Simulation summary

We ran LDA on r2SCAN+rVV10 geometries on a free-standing (100) film of 8 cation layers cut from rock salt (Fm-3m) GaN (2×2 cell, with 2 H2O taken up on each face per 36 Å² cell) (remark: not checked against measurements; it may have no barrier to the lower form; only metastable) and found that its energy with respect to bulk wurtzite (P63mc) and gas-phase H$_{2}$O at 0 K is 675.2 meV per cation.